Calculated properties

* amorphous In-Zn oxide (In:Zn = 1:2), H atom (of a hydroxyl; nearest O at 0.970 and 2.08 Å; its O has In at 2.17 Å (which has 6 O), In at 2.18 Å (6 O), Zn at 2.19 Å (4 O)) at an O vacancy holding two H (charge +2; as one H on metal and a hydroxyl; the missing O was bonded to 1 In and 3 Zn; nearest metals Zn at 1.7 Å, In at 1.9 Å, Zn at 2.2 Å, Zn at 2.7 Å and In at 3.3 Å): LAK on r²SCAN geometries (remark: such values missed their lab check, which had only other elements; a learned potential made the glass) NQCC C_Q for ²H 0.287 MHz, quadrupole asymmetry parameter η 0.04